Calculated properties

| formula | case | functional | remark | result |
|---|---|---|---|---|
| clean ruthenium (0001) surface | reaction HfCl4 → HfCl4* (between the inhibitors) at a full inhibitor layer of butyltrihydroxysilane (bound by Si(nBu)(OH)3 → SiC4H11O3* + ½ H2; 5.1 per nm²), less one molecule per cell,, 10 Pa gas pressure, 1.57 nm² cell | transition-state theory on r2SCAN+rVV10 | not checked against measurements; from a constrained structure, not a true saddle; the reference layer relaxed to a lower form; the top may be a constrained point on the way into the layer; with estimated vibrations | log10 of the net turnover frequency in s⁻¹ at 150 °C, neglecting competing reactions -2.5; log10 of the net turnover frequency in s⁻¹ at 250 °C, neglecting competing reactions -2.1; log10 of the net turnover frequency in s⁻¹ at 350 °C, neglecting competing reactions -1.8 |
| a-Si3N4 with 4.3 F/nm² and 4.3 NH/nm² | (1-ethyl-1,4-cyclohexadiene)(ethylbenzene)ruthenium adsorbed, 10 Pa gas pressure, 1.16 nm² cell | transition-state theory on rev-vdW-DF2//r2SCAN+rVV10 | not checked against measurements; crowded by its periodic images; one patch of a glass that a learned potential made; the slab has a lower form | log10 θeq of the intact molecule at 250 °C, neglecting reactions -7.2 |
| methylated amorphous SiO2 (a model of SiOCH), with 2.8 Si-CH3 and 1.4 OH per nm² | inhibitor layer of phenylphosphonic acid (bound by PhPO3H2 + OH* → PC6H6O3* + H2O), 1.45 nm² cell | optB88-vdW//r2SCAN+rVV10 | r2SCAN+rVV10 missed its lab check on layers' densities and losses; another form might fill its gaps; one patch of a glass that a learned potential made; the slab may have a lower form | saturation coverage, until sites run out or further molecules gain over 0.5 eV less than the first 0.7 molecules per nm² |
| amorphous HfO2 with 6.7 OH per nm² plus the O-MoO2Br* groups left by O-H* + MoO2Br2 → O-MoO2Br* + HBr | H2 adsorbed, 1.19 nm² periodic slab model | transition-state theory on r2SCAN+rVV10 | not checked against measurements; one patch of a glass that a learned potential made | Arrhenius E_des for intact molecular desorption at 250 °C 0.04 eV; log10 of the pre-exponential for desorption of the adsorbed molecule without reaction, in s⁻¹, at 250 °C 13.1; log10 of the rate coefficient for molecular desorption in s⁻¹ at 150 °C 12.6; log10 of the rate coefficient for molecular desorption in s⁻¹ at 250 °C 12.7; log10 of the rate coefficient for molecular desorption in s⁻¹ at 350 °C 12.7; log10 of the rate coefficient for molecular desorption in s⁻¹ at 450 °C 12.7 |
| a-Al2O3 slab with 7.2 surface OH per nm² | reaction O-H* + MoCl5 → O-MoCl4* + HCl at a full inhibitor layer of trimethoxy(phenyl)silane (bound by SiPh(OMe)3 + H* → SiC8H11O2* + CH4O; 1.8 per nm²), less one molecule per cell,, 10 Pa gas pressure, 1.11 nm² cell | transition-state theory on rev-vdW-DF2//r2SCAN+rVV10 | not checked against measurements; one patch of a glass that a learned potential made; the slab has a lower form; with estimated vibrations | Arrhenius activation energy at 400 °C, relative to the adsorbed state 0.65 eV; decadic logarithm of the rate coefficient in s⁻¹ for reaction out of the adsorbed state at 400 °C 8.3; log10 of the reverse rate constant in s⁻¹ at 400 °C 8.7; log10 of the reaction probability per impingement at T = 400 °C -0.1 |
| clean tungsten (110) surface | reaction HfCl4 → HfCl3* + Cl* at a full inhibitor layer of imidazole (bound by imidazole → C3H3N2* + ½ H2; 6.1 per nm²), 10 Pa gas pressure, 1.48 nm² cell | transition-state theory on optB88-vdW//r2SCAN+rVV10 | not checked against measurements; the inhibitors move aside, over an unknown barrier; the product can fall back, so it assumes a further step that takes 1 s; with estimated vibrations | log10 of the net turnover frequency in s⁻¹ at 150 °C, neglecting competing reactions -21.9; log10 of the net turnover frequency in s⁻¹ at 250 °C, neglecting competing reactions -20.4; log10 of the net turnover frequency in s⁻¹ at 350 °C, neglecting competing reactions -19.3 |
| bare TiN(100) | reaction Mo(CO)6 → Mo(CO)5* + CO* at a full inhibitor layer of methanethiol (bound by MeSH → CH3S* + ½ H2; 6.2 per nm²), less one molecule per cell,, 1.78 nm² cell, gas at 10 Pa | transition-state theory on r2SCAN+rVV10 | not checked against measurements; with estimated vibrations | log10(ν / s⁻¹) of the reaction out of the adsorbed state at 250 °C 10.6; decadic logarithm of the rate coefficient in s⁻¹ for reaction out of the adsorbed state at 250 °C -2.5 |
| amorphous MoO3 surface bearing 4.1 OH groups per square nanometer, a model of the native oxide on Mo metal | reaction C2H5O* + H2 → EtOH + H* at a full inhibitor layer of ethanol (bound by EtOH + OH* → C2H5O* + H2O; 3.4 per nm²), 1.46 nm² periodic slab model | optB88-vdW//r2SCAN+rVV10 | r2SCAN+rVV10 missed its lab check on layers' densities and losses; one patch of a glass that a learned potential made | activation barrier from the adsorbed state 1.62 eV; apparent barrier (transition state vs. separated reactants) 1.45 eV; reaction energy from the separated reactants to the adsorbed products 1.41 eV; E(separated products) − E(separated reactants) 1.85 eV; ΔE_des (gaseous product) 0.44 eV |
| bare Cu(111) | reaction [C3H7O]* + Hf(NMe2)4 → NMe2* + [C3H7O]Hf(NMe2)3 (Hf(NMe2)4 = tetrakis(dimethylamido)hafnium) at a full inhibitor layer of isopropanol (bound by iPrOH → C3H7O* + ½ H2; 3.4 per nm²), less one molecule per cell,, 1.48 nm² cell | r2SCAN+rVV10 | not checked against measurements | reaction energy from the separated reactants to the adsorbed products -0.99 eV; E(separated products) − E(separated reactants) 0.14 eV |
| Cu2O(100) with 5.6 bridging OH/nm² (model of native copper oxide) | reaction O-H* + HfCl4 → O-HfCl3* + HCl at a full inhibitor layer of 3-hexyne (bound by hexyne + H* → C6H11*; 2.8 per nm²), 1.43 nm² periodic slab model | r2SCAN+rVV10 | not checked against measurements; a higher saddle may lie on the way; an unconfirmed saddle | apparent barrier (transition state vs. separated reactants) -0.66 eV; activation barrier from the adsorbed state 0.84 eV; shift of the transition-state energy by the inhibitor, inhibited less uninhibited surface, each at its best site 0.26 eV |
| clean molybdenum (110) surface | reaction C6H5* + H2 → C6H6 + H* at a full inhibitor layer of C6H6 (bound by C6H6 → C6H5* + ½ H2; 2.6 per nm²), 1.54 nm² periodic slab model | RPBE//r2SCAN+rVV10 | r2SCAN+rVV10 missed its lab check on layers' densities and losses; a lower path may exist | activation barrier from the adsorbed state 0.72 eV; apparent barrier (transition state vs. separated reactants) 0.79 eV; highest barrier measured from an on-path minimum 0.88 eV |
| clean platinum (111) surface | reaction C2H3O2* → CH3* + CO2 at a full inhibitor layer of acetic acid (bound by AcOH → C2H3O2* + ½ H2; 7.2 per nm²), 1.67 nm² periodic slab model | transition-state theory on r2SCAN+rVV10 | this method missed its lab check on layers' densities and losses | Arrhenius desorption energy E_des of the gaseous product, T = 250 °C 0.17 eV; log10 of the frequency factor for desorption of the gaseous product in s⁻¹ at 250 °C 14.1; log10 of the first-order rate constant for desorption of the gaseous product in s⁻¹ at 250 °C 12.4 |
| amorphous WO3 with 4.1 OH per nm² (a model of tungsten's native oxide), carrying the product of O-H* + RuCpEt(CO)2 → O-Ru(C5H5)(CO)2* + C2H6 | H2 adsorbed, 10 Pa gas pressure, 1.46 nm² cell | transition-state theory on HSE06-D3(BJ)//r2SCAN+rVV10 | not checked against measurements; one patch of a glass that a learned potential made; the precursor's own reaction is doubtful | log10 θeq of the intact molecule at 250 °C, neglecting reactions -8.0 |